Relaxed structures from a DFT study of a Si dangling bond (backed by three C) near the interface of SiO2 on the polar faces of 4H-SiC

They can include metastable forms and reference structures, such as a clean host or a free molecule. Learned potentials proposed many of the starting structures, and made any amorphous part.

A reaction's end (C91H10O63SSi120), relaxed in r2SCAN:
285
Lattice="11.0972 0 0 -0.4268 11.089 0 -0.8096 0.6209 25.9901" pbc="T T T"
C 4.054 4.626 0.496
C 4.925 1.626 0.636
C 3.166 7.609 0.621
C 10.846 0.096 0.748
C 7.957 1.027 0.722
C 1.88 2.367 0.743
C 0.965 5.287 0.714
C 6.154 6.85 0.689
C 8.273 9.012 0.69
C 2.313 10.544 0.742
C 10.01 3.037 0.773
C 7.026 3.874 0.763
C 9.176 6.051 0.8
C 0.177 8.273 0.789
C 5.298 9.802 0.766
Si 3.618 2.886 1.22
Si 2.746 5.839 1.16
Si 6.59 2.16 1.333
Si 5.732 5.116 1.28
Si 7.848 7.306 1.339
Si 4.872 8.07 1.32
Si 1.889 8.803 1.328
Si 7.028 10.306 1.253
Si 4.027 11.029 1.345
Si 1.454 0.645 1.362
Si 0.6 3.564 1.369
Si 8.731 4.301 1.374
Si -0.233 6.569 1.42
Si 9.978 9.484 1.363
Si 9.628 1.349 1.48
C 3.608 2.88 3.149
C 2.738 5.824 3.114
C 1.458 0.649 3.244
C 6.584 2.132 3.221
C 0.609 3.59 3.249
C 8.725 4.337 3.248
C 5.718 5.093 3.181
C 7.865 7.3 3.221
C 4.867 8.054 3.203
C 1.893 8.787 3.218
C 9.99 9.503 3.245
C 7.023 10.293 3.176
C 4.024 11.018 3.225
C 9.592 1.369 3.315
C -0.233 6.553 3.274
Si 6.159 0.409 3.845
Si 3.173 1.159 3.842
Si 5.298 3.367 3.827
Si 2.329 4.106 3.809
Si 7.426 5.574 3.84
Si 4.436 6.322 3.809
Si 1.484 7.053 3.837
Si 6.579 8.552 3.822
Si 3.594 9.288 3.85
Si 0.2 1.875 3.906
Si 8.287 2.612 3.874
Si 10.434 4.824 3.877
Si 9.57 7.785 3.874
Si 0.608 10.008 3.866
Si 8.714 10.732 3.883
C 6.152 0.394 5.74
C 3.168 1.15 5.747
C 5.296 3.357 5.729
C 2.327 4.103 5.722
C 7.426 5.573 5.732
C 4.437 6.321 5.714
C 1.477 7.052 5.735
C 6.572 8.543 5.722
C 3.59 9.282 5.745
C 0.186 1.873 5.783
C 8.281 2.608 5.755
C 10.427 4.827 5.756
C 9.568 7.785 5.757
C 0.606 10.008 5.762
C 8.707 10.733 5.765
Si 5.712 5.087 6.346
Si 7.846 7.305 6.347
Si 1.467 0.645 6.394
Si 9.563 1.373 6.373
Si 6.569 2.114 6.363
Si 3.596 2.87 6.375
Si 0.624 3.605 6.369
Si 8.711 4.337 6.358
Si 2.745 5.822 6.369
Si -0.233 6.556 6.359
Si 4.866 8.044 6.357
Si 1.89 8.776 6.377
Si 9.993 9.51 6.386
Si 6.997 10.255 6.382
Si 4.018 11.002 6.379
C 9.557 1.368 8.247
C 6.561 2.101 8.246
C 0.624 3.603 8.249
C 8.709 4.331 8.234
C 5.704 5.086 8.23
C -0.235 6.559 8.237
C 7.838 7.31 8.222
C 1.461 0.643 8.288
C 3.593 2.86 8.276
C 2.737 5.818 8.269
C 4.861 8.039 8.254
C 1.885 8.772 8.27
C 9.99 9.513 8.271
C 6.992 10.256 8.274
C 4.01 10.994 8.279
Si 10.019 3.083 8.843
Si 6.97 3.832 8.826
Si 9.135 6.088 8.809
Si 7.854 0.894 8.905
Si 4.863 1.623 8.928
Si 1.888 2.376 8.919
Si 4.01 4.584 8.908
Si 1.03 5.32 8.9
Si 6.138 6.806 8.873
Si 3.162 7.54 8.909
Si 0.176 8.28 8.89
Si 8.274 9.023 8.891
Si 5.286 9.758 8.91
Si 2.309 10.492 8.92
Si -0.685 11.244 8.9
C 10.029 3.071 10.706
C 6.957 3.819 10.676
C 9.124 6.092 10.654
C 7.856 0.897 10.816
C 1.883 2.381 10.827
C 4.007 4.582 10.817
C 1.02 5.317 10.812
C 6.131 6.801 10.767
C 3.157 7.536 10.821
C 0.163 8.274 10.782
C 8.269 9.021 10.787
C 5.282 9.752 10.813
C 2.3 10.482 10.824
C -0.692 11.252 10.792
C 4.859 1.615 10.854
Si 8.704 4.327 11.095
Si 1.446 0.647 11.413
Si 9.564 1.403 11.45
Si 6.581 2.133 11.446
Si 5.742 5.063 11.377
Si -0.299 6.539 11.365
Si 7.844 7.272 11.367
Si 1.858 8.75 11.443
Si 9.986 9.525 11.39
Si 6.99 10.255 11.428
Si 3.584 2.865 11.485
Si 0.579 3.597 11.463
Si 2.729 5.813 11.455
Si 4.868 8.029 11.451
Si 4.003 10.964 11.482
C 8.71 4.31 12.818
C -0.347 6.517 13.25
C 1.454 0.646 13.27
C 5.783 5.047 13.252
C 7.849 7.245 13.258
C 9.986 9.547 13.263
C 6.983 10.254 13.312
C 9.561 1.431 13.433
C 6.597 2.144 13.38
C 3.58 2.872 13.424
C 0.548 3.604 13.431
C 2.742 5.816 13.38
C 4.874 8.018 13.386
C 1.827 8.721 13.366
C 4 10.938 13.409
Si 7.599 5.41 13.787
Si 9.531 7.805 13.809
Si 8.326 2.856 13.882
Si 10.156 4.776 13.859
Si 4.531 6.263 13.924
Si 1.343 6.97 13.911
Si 6.606 8.5 13.931
Si 0.588 10.022 13.906
Si 8.686 10.759 13.919
Si 6.147 0.402 13.987
Si 3.15 1.114 13.951
Si 0.206 1.847 14.007
Si 5.33 3.381 13.961
Si 2.27 4.118 14.046
Si 3.533 9.175 14.05
C 8.676 4.39 15.14
O 9.421 7.961 15.433
O 4.804 6.128 15.538
O 0.701 10.199 15.549
O 8.634 10.508 15.549
O 6.075 0.434 15.615
O 2.97 1.02 15.582
O 5.51 3.597 15.588
O 6.876 8.547 15.569
O 0.432 1.633 15.668
O 2.226 4.307 15.667
O 3.327 8.915 15.664
S 0.602 6.4 15.991
Si 8.36 8.996 16.102
Si 1.559 0.543 16.242
H 8.656 4.443 16.226
Si 5.173 4.881 16.531
H 0.424 7.609 16.552
H 10.451 1.946 17.101
Si 2.425 5.203 17.076
Si 6.297 0.819 17.163
Si 3.246 8.318 17.186
O 7.506 1.887 17.273
O 2.885 6.768 17.323
O 3.896 4.519 17.435
H -0.716 10.255 17.352
O 6.283 5.312 17.63
H 10.104 10.879 17.622
O 8.642 8.891 17.654
O 1.783 0.453 17.838
O 4.953 1.481 17.8
O 4.726 8.465 17.758
O 10.08 1.746 17.972
O 6.297 10.548 17.954
O 2.168 9.127 18.107
O 1.536 4.639 18.326
Si 8.62 2.256 18.388
O 8.679 3.866 18.549
O 8.984 6.519 18.733
Si 5.728 9.233 18.721
Si 8.411 8.012 18.973
Si 1.581 10.375 18.97
Si 4.588 2.287 19.172
Si 5.876 5.117 19.229
O 6.821 8.146 19.206
O 3.018 2.642 19.306
O 5.522 3.555 19.429
Si 8.685 5.141 19.536
Si 1.914 3.765 19.644
H 4.814 6.015 19.668
O 0.183 10.09 19.72
O 8.195 1.503 19.761
O 4.969 9.704 20.041
O 7.201 5.344 20.145
O 0.546 3.074 20.188
O 9.166 8.648 20.23
O 2.591 10.733 20.194
O 5.006 1.282 20.365
O 9.777 4.91 20.694
Si 4.121 10.875 20.724
Si -0.933 9.752 20.834
O 2.46 4.708 20.881
Si 8.699 1.209 21.268
Si -0.495 3.65 21.299
O 9.287 11.031 21.296
O 9.556 2.509 21.728
O 1.046 6.741 21.747
O -0.223 9.068 22.119
O 7.389 0.966 22.215
Si 1.667 5.297 22.169
O 4.534 10.744 22.28
O 0.433 4.261 22.502
Si 0.184 7.657 22.766
Si 5.667 11.581 23.096
O 9.954 6.808 23.196
O 2.54 5.575 23.504
O 5.279 1.637 23.862
O 8.835 4.452 24.087
O 1.121 7.905 24.069
O 4.038 3.7 24.202
O 2.647 1.547 24.342
O 9.772 2.023 24.305
O 5.091 5.972 24.312
O 3.929 8.157 24.262
O 6.665 8.253 24.264
O 2.386 10.091 24.323
O 8.722 10.356 24.323
O 6.188 10.68 24.319
O 0.005 11.235 24.318
Si 9.585 5.874 24.457
Si 3.67 5.186 24.6
Si 4.075 2.21 24.743
Si 5.321 7.501 24.811
Si 2.436 8.539 24.764
Si 7.322 9.665 24.829
Si 1.505 11.299 24.888
Si 9.637 11.615 24.873
Si 8.805 3.113 25.034
O 7.46 2.126 25.318
O -0.102 5.654 25.275
O 8.535 6.753 25.34
H 0.989 3 25.637
H 6.248 4.483 25.658
H -0.653 8.847 25.684
H 4.454 10.43 25.663

A reaction's end (C91H10O63SSi120), relaxed in HSE06:
285
Lattice="11.0972 0 0 -0.4268 11.089 0 -0.8096 0.6209 25.9901" pbc="T T T"
C 4.068 4.628 0.523
C 3.172 7.62 0.63
C 7.969 1.044 0.734
C 4.939 1.63 0.652
C 0.974 5.297 0.726
C 6.16 6.86 0.707
C 8.277 9.028 0.705
C 10.855 0.11 0.771
C 1.893 2.378 0.766
C 10.02 3.048 0.795
C 7.038 3.887 0.783
C 9.189 6.065 0.806
C 0.187 8.286 0.807
C 5.309 9.813 0.785
C 2.322 10.557 0.764
Si 3.633 2.892 1.242
Si 2.757 5.848 1.176
Si 5.743 5.126 1.302
Si 4.88 8.082 1.334
Si 1.899 8.815 1.345
Si 7.038 10.323 1.273
Si 1.464 0.658 1.384
Si 6.602 2.172 1.353
Si 0.612 3.576 1.389
Si 8.743 4.316 1.392
Si -0.221 6.581 1.438
Si 7.858 7.318 1.35
Si 9.986 9.496 1.379
Si 4.039 11.039 1.364
Si 9.638 1.361 1.501
C 2.755 5.839 3.124
C 6.599 2.147 3.236
C 3.625 2.893 3.164
C 5.733 5.108 3.198
C 7.88 7.316 3.231
C 4.881 8.069 3.215
C 1.909 8.801 3.231
C 7.038 10.309 3.189
C 4.039 11.032 3.24
C 1.473 0.664 3.261
C 9.607 1.384 3.333
C 0.624 3.605 3.264
C 8.74 4.354 3.262
C -0.217 6.568 3.289
C 10.003 9.517 3.258
Si 5.314 3.383 3.841
Si 2.346 4.122 3.819
Si 4.452 6.338 3.82
Si 1.502 7.068 3.848
Si 6.596 8.568 3.83
Si 6.175 0.425 3.858
Si 3.189 1.174 3.854
Si 0.215 1.892 3.918
Si 8.303 2.63 3.887
Si 10.45 4.84 3.889
Si 7.443 5.591 3.852
Si 9.586 7.8 3.884
Si 3.611 9.303 3.861
Si 0.623 10.022 3.876
Si 8.73 10.746 3.895
C 6.174 0.413 5.747
C 5.317 3.377 5.737
C 2.348 4.122 5.727
C 7.446 5.592 5.74
C 4.457 6.34 5.721
C 1.498 7.07 5.74
C 6.594 8.562 5.728
C 3.188 1.169 5.753
C 0.205 1.893 5.79
C 8.301 2.628 5.764
C 10.447 4.846 5.764
C 9.588 7.803 5.764
C 3.611 9.3 5.753
C 0.625 10.025 5.768
C 8.728 10.75 5.773
Si 1.486 0.664 6.395
Si 9.583 1.391 6.377
Si 6.59 2.133 6.368
Si 3.617 2.888 6.378
Si 0.645 3.625 6.373
Si 8.732 4.358 6.365
Si 5.733 5.108 6.351
Si 2.766 5.84 6.374
Si -0.212 6.575 6.362
Si 7.868 7.324 6.353
Si 4.888 8.063 6.361
Si 1.911 8.794 6.381
Si 10.014 9.528 6.391
Si 7.018 10.274 6.387
Si 4.041 11.022 6.381
C 9.58 1.388 8.246
C 6.585 2.123 8.247
C 0.65 3.626 8.248
C 8.735 4.355 8.24
C 5.73 5.109 8.231
C -0.208 6.58 8.236
C 7.865 7.331 8.227
C 1.483 0.668 8.282
C 3.618 2.882 8.273
C 2.762 5.839 8.269
C 4.89 8.062 8.254
C 1.91 8.795 8.269
C 10.015 9.533 8.273
C 7.017 10.277 8.276
C 4.038 11.018 8.274
Si 10.045 3.103 8.837
Si 6.995 3.855 8.822
Si 9.167 6.114 8.813
Si 7.878 0.916 8.904
Si 4.887 1.648 8.926
Si 1.914 2.399 8.913
Si 4.037 4.605 8.904
Si 1.056 5.344 8.901
Si 6.167 6.829 8.875
Si 3.192 7.563 8.904
Si 0.201 8.299 8.891
Si 8.299 9.044 8.892
Si 5.312 9.781 8.91
Si 2.336 10.521 8.904
Si -0.66 11.264 8.896
C 10.058 3.091 10.695
C 6.986 3.844 10.67
C 9.165 6.121 10.659
C 7.881 0.92 10.811
C 4.884 1.645 10.848
C 1.912 2.407 10.815
C 4.041 4.604 10.805
C 1.054 5.341 10.809
C 6.166 6.827 10.769
C 3.195 7.565 10.806
C 0.195 8.294 10.78
C 8.296 9.044 10.784
C 5.311 9.781 10.812
C 2.331 10.522 10.79
C -0.665 11.273 10.784
Si 8.736 4.352 11.072
Si 1.475 0.674 11.393
Si 9.59 1.423 11.439
Si 6.606 2.161 11.435
Si 0.608 3.619 11.445
Si 5.772 5.088 11.37
Si 2.77 5.839 11.44
Si -0.255 6.559 11.387
Si 7.881 7.297 11.371
Si 4.901 8.057 11.449
Si 1.9 8.797 11.403
Si 10.014 9.544 11.379
Si 7.021 10.279 11.427
Si 3.608 2.895 11.481
Si 4.026 10.996 11.466
C 8.743 4.335 12.793
C 1.476 0.675 13.248
C 5.818 5.075 13.244
C 10.014 9.562 13.248
C 2.792 5.851 13.339
C -0.286 6.532 13.294
C 7.896 7.265 13.266
C 1.879 8.794 13.275
C 7.019 10.279 13.315
C 9.583 1.45 13.413
C 6.62 2.173 13.364
C 3.593 2.909 13.429
C 0.571 3.624 13.398
C 4.917 8.052 13.386
C 4.022 10.977 13.388
Si 8.35 2.874 13.846
Si 10.193 4.782 13.825
Si 7.631 5.426 13.766
Si 9.587 7.823 13.812
Si 3.162 1.144 13.942
Si 5.351 3.412 13.947
Si 4.562 6.293 13.909
Si 1.434 7.066 13.875
Si 6.656 8.525 13.94
Si 0.619 10.044 13.867
Si 8.725 10.777 13.917
Si 6.169 0.429 13.957
Si 0.226 1.871 13.976
Si 2.272 4.178 14.021
Si 3.556 9.215 14.015
C 8.684 4.38 15.104
H 1.308 7.139 15.324
O 9.513 7.977 15.447
O 4.83 6.165 15.53
O 0.662 10.212 15.511
O 6.07 0.448 15.576
O 2.947 1.023 15.57
O 0.42 1.654 15.635
O 5.516 3.633 15.574
O 2.119 4.402 15.636
O 6.969 8.567 15.573
O 3.323 8.958 15.632
O 8.719 10.521 15.553
Si 8.449 9.018 16.119
Si 1.523 0.543 16.198
H 8.638 4.399 16.188
H 10.288 6.589 16.366
Si 5.177 4.914 16.514
Si 6.203 0.767 17.141
H 10.372 1.841 17.077
Si 2.37 5.131 17.084
S -0.25 5.585 17.065
O 2.524 6.75 17.068
Si 3.092 8.257 17.091
O 7.436 1.785 17.337
O 3.878 4.58 17.394
O 4.862 1.474 17.728
O 6.257 5.273 17.664
O 8.715 8.908 17.683
O 4.55 8.227 17.76
O 1.217 11.491 17.798
O 10.012 1.639 17.948
O 6.048 10.44 17.889
H 0.057 6.397 18.078
O 2.086 9.096 18.056
Si 8.578 2.169 18.412
O 1.661 4.569 18.442
O 8.599 3.779 18.616
Si 5.541 9.106 18.653
O 8.828 6.509 18.847
Si 1.48 10.327 18.922
Si 8.327 8.031 18.984
Si 4.548 2.192 19.15
O 6.731 8.122 19.097
Si 5.811 5.038 19.248
O 2.985 2.514 19.371
O 5.439 3.482 19.421
Si 8.594 5.079 19.58
O 0.068 10.02 19.638
Si 1.933 3.664 19.747
H 4.747 5.937 19.685
O 8.192 1.396 19.781
O 4.796 9.534 20
O 0.519 3.036 20.232
O 7.111 5.232 20.203
O 2.494 10.691 20.154
O 5.015 1.13 20.263
O 9.012 8.68 20.274
O 9.733 4.87 20.699
Si 4.04 10.769 20.678
Si -0.988 9.718 20.822
O 2.481 4.579 20.993
Si 8.682 1.158 21.293
Si -0.541 3.618 21.322
O 9.309 11.015 21.36
O 9.504 2.483 21.741
O 1.072 6.667 21.771
O -0.21 8.996 22.044
O 7.354 0.913 22.209
Si 1.655 5.22 22.233
O 4.5 10.69 22.229
O 0.384 4.224 22.528
Si 0.211 7.623 22.755
Si 5.622 11.524 23.066
O 9.981 6.794 23.218
O 2.506 5.499 23.576
O 5.235 1.574 23.842
O 1.154 7.922 24.04
O 8.837 4.462 24.123
O 4.118 3.7 24.238
O 9.765 2.031 24.332
O 5.074 5.991 24.327
O 3.941 8.187 24.28
O 6.68 8.243 24.297
O 2.386 10.115 24.346
O 6.161 10.644 24.297
O 0.004 11.246 24.346
O 2.634 1.579 24.375
O 8.711 10.379 24.351
Si 9.598 5.877 24.484
Si 3.684 5.169 24.637
Si 4.085 2.202 24.758
Si 5.321 7.513 24.831
Si 2.446 8.561 24.771
Si 7.316 9.672 24.842
Si 1.504 11.321 24.913
Si 9.636 11.627 24.899
Si 8.804 3.121 25.062
O 7.455 2.14 25.349
O -0.093 5.668 25.305
O 8.56 6.763 25.365
H 1.003 3.008 25.662
H 6.257 4.498 25.679
H -0.642 8.861 25.703
H 4.469 10.445 25.683

A reaction's end (C91H10O63SSi120), relaxed in HSE06:
285
Lattice="11.0972 0 0 -0.4268 11.089 0 -0.8096 0.6209 25.9901" pbc="T T T"
C 4.065 4.632 0.523
C 4.935 1.634 0.643
C 3.166 7.626 0.624
C 7.962 1.05 0.727
C 0.968 5.303 0.718
C 6.154 6.865 0.702
C 8.272 9.033 0.701
C 10.849 0.115 0.766
C 1.887 2.384 0.759
C 10.012 3.055 0.788
C 7.031 3.894 0.777
C 9.183 6.071 0.799
C 0.18 8.292 0.8
C 5.303 9.818 0.778
C 2.316 10.563 0.756
Si 3.628 2.896 1.237
Si 2.75 5.853 1.171
Si 6.596 2.178 1.348
Si 5.739 5.132 1.301
Si 7.852 7.324 1.346
Si 4.873 8.088 1.33
Si 1.893 8.821 1.339
Si 7.032 10.329 1.267
Si 1.458 0.664 1.379
Si 0.606 3.581 1.382
Si 8.736 4.323 1.387
Si -0.227 6.587 1.432
Si 9.98 9.502 1.375
Si 4.033 11.045 1.358
Si 9.631 1.368 1.495
C 2.747 5.845 3.118
C 6.592 2.154 3.23
C 3.618 2.899 3.158
C 5.727 5.114 3.194
C 7.873 7.322 3.226
C 4.874 8.074 3.209
C 1.902 8.808 3.224
C 7.031 10.316 3.183
C 4.032 11.038 3.233
C 1.466 0.67 3.254
C 9.599 1.39 3.326
C 0.617 3.611 3.256
C 8.733 4.361 3.256
C -0.225 6.574 3.282
C 9.996 9.524 3.252
Si 3.182 1.18 3.849
Si 5.307 3.389 3.836
Si 2.338 4.128 3.813
Si 7.436 5.598 3.848
Si 4.445 6.344 3.815
Si 1.494 7.074 3.842
Si 6.589 8.575 3.825
Si 6.168 0.431 3.852
Si 0.207 1.898 3.913
Si 8.296 2.636 3.881
Si 10.442 4.847 3.883
Si 9.578 7.807 3.88
Si 3.603 9.309 3.855
Si 0.615 10.028 3.871
Si 8.722 10.753 3.89
C 6.166 0.42 5.74
C 3.179 1.175 5.746
C 5.309 3.383 5.731
C 2.339 4.128 5.719
C 7.438 5.599 5.734
C 4.449 6.345 5.715
C 1.489 7.076 5.733
C 6.586 8.569 5.721
C 3.603 9.306 5.744
C 0.196 1.9 5.782
C 8.293 2.636 5.757
C 10.438 4.853 5.758
C 9.58 7.81 5.758
C 0.617 10.032 5.761
C 8.72 10.758 5.767
Si 5.726 5.114 6.346
Si 7.86 7.331 6.349
Si 1.476 0.671 6.389
Si 9.574 1.399 6.373
Si 6.583 2.141 6.363
Si 3.607 2.895 6.371
Si 0.635 3.632 6.367
Si 8.723 4.364 6.361
Si 2.757 5.846 6.367
Si -0.221 6.582 6.358
Si 4.88 8.069 6.355
Si 1.903 8.801 6.374
Si 10.006 9.535 6.386
Si 7.011 10.281 6.382
Si 4.033 11.028 6.372
C 9.571 1.396 8.242
C 6.578 2.133 8.241
C 0.637 3.633 8.241
C 8.726 4.362 8.235
C 5.722 5.115 8.226
C -0.218 6.587 8.23
C 7.856 7.338 8.221
C 4.881 8.068 8.246
C 1.472 0.675 8.274
C 3.607 2.888 8.265
C 2.751 5.845 8.26
C 1.901 8.802 8.261
C 10.005 9.54 8.267
C 7.01 10.286 8.27
C 4.03 11.024 8.263
Si 10.034 3.111 8.837
Si 6.988 3.864 8.825
Si 9.156 6.12 8.81
Si 7.868 0.924 8.902
Si 4.88 1.654 8.912
Si 1.9 2.407 8.907
Si 4.028 4.612 8.894
Si 1.044 5.35 8.896
Si 6.159 6.835 8.87
Si 3.183 7.569 8.895
Si 0.191 8.305 8.885
Si 8.291 9.051 8.887
Si 5.304 9.788 8.899
Si 2.326 10.529 8.892
Si -0.671 11.271 8.892
C 10.045 3.099 10.694
C 6.98 3.856 10.676
C 9.154 6.129 10.654
C 7.869 0.931 10.811
C 4.879 1.65 10.825
C 1.894 2.416 10.807
C 4.029 4.611 10.791
C 1.039 5.347 10.801
C 6.158 6.833 10.764
C 3.185 7.57 10.796
C 0.186 8.3 10.773
C 8.288 9.05 10.78
C 5.304 9.787 10.799
C 2.321 10.533 10.776
C -0.679 11.28 10.781
Si 8.733 4.364 11.094
Si 1.462 0.682 11.383
Si 9.578 1.434 11.441
Si 6.593 2.173 11.434
Si 3.601 2.893 11.45
Si 5.757 5.096 11.368
Si 2.754 5.842 11.423
Si -0.27 6.564 11.386
Si 7.874 7.303 11.37
Si 4.894 8.064 11.433
Si 1.892 8.808 11.386
Si 10.006 9.549 11.377
Si 7.013 10.286 11.419
Si 4.019 11.005 11.444
Si 0.588 3.63 11.456
C 8.765 4.36 12.814
C 1.464 0.679 13.24
C 5.792 5.089 13.246
C 10.007 9.565 13.248
C 2.772 5.848 13.326
C -0.296 6.542 13.282
C 7.888 7.272 13.264
C 1.88 8.806 13.257
C 7.011 10.286 13.307
C 9.568 1.462 13.416
C 6.598 2.189 13.369
C 3.592 2.896 13.37
C 0.557 3.635 13.414
C 4.91 8.062 13.37
C 4.018 10.986 13.366
Si 8.329 2.899 13.846
Si 7.609 5.43 13.762
Si 1.418 7.075 13.834
Si 9.586 7.818 13.818
Si 6.162 0.438 13.941
Si 3.155 1.148 13.914
Si 5.316 3.428 13.95
Si 10.188 4.815 13.95
Si 4.533 6.309 13.892
Si 6.654 8.53 13.931
Si 0.613 10.049 13.858
Si 8.72 10.785 13.909
Si 0.213 1.882 13.971
Si 2.293 4.143 13.974
Si 3.56 9.231 13.975
C 8.565 4.385 15.112
H 1.324 7.229 15.272
O 2.958 1.026 15.548
O 4.725 6.233 15.528
O 9.53 7.949 15.454
O 0.684 10.209 15.51
O 8.723 10.514 15.543
O 6.051 0.425 15.563
O 0.421 1.651 15.63
O 5.362 3.677 15.588
O 2.398 4.21 15.605
O 6.976 8.564 15.567
O 3.359 8.98 15.621
Si 8.47 9.004 16.095
Si 1.534 0.555 16.179
H 8.475 4.397 16.193
S 0.054 5.081 16.334
Si 5.05 4.976 16.515
Si 6.211 0.725 17.123
H 10.418 1.809 17.098
Si 2.175 4.965 17.063
H -0.701 5.921 17.06
H 1.346 7.092 17.133
Si 3.141 8.361 17.086
O 2.287 6.853 17.152
O 7.451 1.732 17.315
O 3.768 4.814 17.478
O 6.2 5.29 17.618
O 4.881 1.437 17.732
O 8.745 8.921 17.664
O 1.66 0.445 17.788
O 4.552 8.145 17.784
O 10.027 1.553 17.943
O 6.042 10.377 17.851
O 2.124 9.17 18.036
Si 8.603 2.136 18.372
O 8.672 3.758 18.49
O 1.601 4.524 18.529
Si 5.59 9.044 18.644
O 8.967 6.459 18.7
Si 8.402 7.971 18.917
Si 1.5 10.392 18.924
O 6.793 8.054 19.048
Si 4.607 2.175 19.152
Si 5.857 5.038 19.217
O 3.05 2.513 19.39
O 5.497 3.473 19.375
Si 8.688 5.041 19.473
O 0.102 10.039 19.635
O 8.185 1.434 19.769
Si 1.965 3.621 19.807
H 4.826 5.918 19.757
O 4.843 9.499 19.984
O 7.212 5.234 20.095
O 2.546 10.707 20.135
O 9.088 8.589 20.223
O 5.087 1.108 20.257
O 0.591 2.92 20.316
O 9.803 4.797 20.608
Si 4.096 10.749 20.661
Si -0.978 9.689 20.791
O 2.498 4.552 21.045
Si 8.676 1.143 21.272
Si -0.51 3.566 21.324
O 9.264 10.963 21.295
O 9.519 2.445 21.745
O 1.075 6.658 21.776
O -0.204 8.995 22.029
O 7.356 0.904 22.197
O 4.529 10.661 22.215
Si 1.646 5.212 22.256
O 0.366 4.225 22.538
Si 0.21 7.622 22.751
Si 5.627 11.522 23.062
O 9.975 6.797 23.206
O 2.486 5.499 23.604
O 5.216 1.571 23.812
O 1.147 7.931 24.035
O 8.827 4.467 24.114
O 4.123 3.706 24.233
O 9.756 2.037 24.331
O 5.065 6 24.321
O 3.935 8.196 24.273
O 6.67 8.255 24.288
O 2.379 10.123 24.337
O 8.708 10.383 24.344
O 6.163 10.66 24.304
O -0.003 11.256 24.337
O 2.627 1.588 24.367
Si 9.589 5.882 24.477
Si 3.682 5.171 24.644
Si 4.081 2.206 24.747
Si 5.313 7.521 24.827
Si 2.44 8.569 24.767
Si 7.313 9.678 24.841
Si 1.497 11.329 24.907
Si 9.63 11.634 24.897
Si 8.793 3.128 25.058
O 7.441 2.151 25.341
O -0.103 5.677 25.297
O 8.55 6.769 25.356
H 0.997 3.014 25.655
H 6.25 4.506 25.674
H -0.65 8.868 25.696
H 4.461 10.449 25.677
